Simulation summary

When an In atom (bonded to 5 O; 3.95 Å from the defect) at an O vacancy (charge +2; the missing O was bonded to 3 In; nearest metals In at 2.2 Å, In at 2.3 Å, In at 2.4 Å, Ga at 3.6 Å and Ga at 3.8 Å) in amorphous In-Ga mixed oxide with a molar In-to-Ga ratio of 3:1 is calculated with LAK on r²SCAN geometries (remark: such values missed their lab check, which had only other elements; a learned potential made the glass; includes a lasting rearrangement of the glass), the ¹¹⁵In nuclear quadrupole coupling constant (C_Q) is -266 MHz. When an In atom (bonded to 6 O; to 5 O without the defect; 2.53 Å from the defect) at an O vacancy holding two H (charge +2; as one H on metal and a hydroxyl; the missing O was bonded to 3 In and 1 Zn; nearest metals In at 2.1 Å, In at 2.1 Å, In at 2.6 Å, Zn at 2.9 Å and In at 3.2 Å) in amorphous In-Zn mixed oxide with a molar In-to-Zn ratio of 2:1 is calculated with HSE06 on r²SCAN geometries (remark: such values missed their lab check, which had only other elements; a learned potential made the glass; the sign means little, as η is near 1), the ¹¹⁵In nuclear quadrupole coupling constant (C_Q) is -226 MHz. When an In atom (bonded to 6 O; to 5 O without the defect; 2.70 Å from the defect) at interstitial H (charge +1; as a hydroxyl; nearest metals Zn at 2.5 Å, Zn at 2.5 Å, In at 2.7 Å, In at 2.7 Å and In at 2.8 Å) in amorphous In-Zn oxide (In:Zn = 5:1) is calculated with LAK on r²SCAN geometries (remark: such values missed their lab check, which had only other elements; a learned potential made the glass), the ¹¹⁵In nuclear quadrupole coupling constant (C_Q) is 212 MHz. We ran r²SCAN with semicore states on an In atom (bonded to 5 O at 2.04 to 2.21 Å) in amorphous InGaZnO_x (In/Ga/Zn molar ratio 3/1/1) (undefected host, quenched structure no. 8) (remark: such values missed their lab check, which had only other elements; a learned potential made the glass) and found that its ¹¹⁵In nuclear quadrupole coupling constant (C_Q) is 93 MHz. We ran LAK on r²SCAN geometries on an In atom (bonded to 4 O at 2.03 to 2.13 Å) in amorphous In-Ga mixed oxide with a molar In-to-Ga ratio of 2:1 (undefected host, quenched structure no. 7) (remark: such values missed their lab check, which had only other elements; a learned potential made the glass) and found that its ¹¹⁵In nuclear quadrupole coupling constant (C_Q) is -163 MHz. When an In atom (bonded to 6 O at 2.08 to 2.40 Å) in amorphous InGaZnO_x (In/Ga/Zn molar ratio 3/2/1) (undefected host, quenched structure no. 7) is calculated with LAK on r²SCAN geometries (remark: such values missed their lab check, which had only other elements; a learned potential made the glass), the ¹¹⁵In nuclear quadrupole coupling constant (C_Q) is -230 MHz. We ran LAK on r²SCAN geometries on an In atom (bonded to 6 O; 2.76 Å from the defect) at interstitial H (charge -1; as a hydroxyl; nearest metals In at 2.6 Å, In at 2.6 Å, In at 2.7 Å, In at 2.8 Å and In at 3.1 Å) in amorphous InGaZnO_x (In/Ga/Zn molar ratio 10/1/1) (remark: such values missed their lab check, which had only other elements; a learned potential made the glass; it may ionize in a larger cell; metals trap two of the electrons, and in HSE06 such forms are almost never as stable as charge +1) and found that its ¹¹⁵In nuclear quadrupole coupling constant (C_Q) is -102 MHz. When an In atom (bonded to 4 O and 1 H; to 5 O without the defect; 2.11 Å from the defect) at interstitial H (charge -1; as H on metal; nearest metals Zn at 1.8 Å, In at 2.0 Å, In at 2.1 Å, Zn at 2.9 Å and Zn at 2.9 Å) in amorphous In-Zn mixed oxide with a molar In-to-Zn ratio of 1:2 is calculated with LAK on r²SCAN geometries (remark: such values missed their lab check, which had only other elements; a learned potential made the glass; usually not the lowest form at this charge; includes a lasting rearrangement of the glass), the ¹¹⁵In nuclear quadrupole coupling constant (C_Q) is -259 MHz. We ran LAK on r²SCAN geometries on an In atom (neighbours O at 2.02, 2.07, 2.10, 2.20 and 2.30 Å; nearest metal Ga at 3.01 Å; 2.72 Å from the defect) at an O vacancy (charge +2; the missing O was bonded to 3 In and 1 Ga; nearest metals Ga at 2.3 Å, In at 2.3 Å, In at 2.4 Å, In at 2.7 Å and Ga at 2.9 Å) in amorphous In-Ga mixed oxide with a molar In-to-Ga ratio of 1:2 (remark: such values missed their lab check, which had only other elements; a learned potential made the glass; the sign means little, as η is near 1) and found that its ¹¹⁵In nuclear quadrupole coupling constant (C_Q) is 346 MHz and its asymmetry parameter of the nuclear quadrupole interaction is 0.92. When an In atom (bonded to 5 O; 3.26 Å from the defect) at interstitial H (charge +1; as a hydroxyl; nearest metals Zn at 2.3 Å, Zn at 2.4 Å, Zn at 2.6 Å, In at 2.8 Å and Zn at 3.0 Å) in amorphous InGaZnO_x (In/Ga/Zn molar ratio 5/1/3) is calculated with DFT (r2SCAN) (remark: such values missed their lab check, which had only other elements; a learned potential made the glass), the ¹¹⁵In nuclear quadrupole coupling constant (C_Q) is -220 MHz and the asymmetry parameter of the nuclear quadrupole interaction is 0.76. We ran HSE06 on r²SCAN geometries on an In atom (bonded to 6 O; 3.26 Å from the defect) at interstitial H (charge -1; as a hydroxyl; nearest metals Zn at 2.4 Å, In at 2.6 Å, In at 2.7 Å, In at 3.0 Å and In at 3.3 Å) in amorphous InGaZnO_x (In/Ga/Zn molar ratio 4/1/1) (remark: such values missed their lab check, which had only other elements; a learned potential made the glass; metals trap two of the electrons, and in HSE06 such forms are almost never as stable as charge +1; includes a lasting rearrangement of the glass) and found that its ¹¹⁵In nuclear quadrupole coupling constant (C_Q) is -242 MHz. We ran HSE06 on r²SCAN geometries on an In atom (bonded to 6 O; 3.80 Å from the defect) at an O vacancy holding one H (charge +1; as H on metal; the missing O was bonded to 2 In and 2 Ga; nearest metals Ga at 1.9 Å, In at 2.3 Å, Ga at 2.5 Å, In at 2.8 Å and Ga at 3.6 Å) in amorphous InGaZnO_x (In/Ga/Zn molar ratio 2/3/1) (remark: such values missed their lab check, which had only other elements; a learned potential made the glass) and found that its ¹¹⁵In nuclear quadrupole coupling constant (C_Q) is 215 MHz.